clean Ag(111), ordered monolayer of the thiol C18H38S (R-SH → RS* + ½ H2, R = octadecyl), Γ = 4.63 molecules nm⁻², 1/cell
functional: r2SCAN+rVV10 on rev-vdW-DF2 geometries
remark: not checked against measurements
work function of the surface without the monolayer: 4.53 eV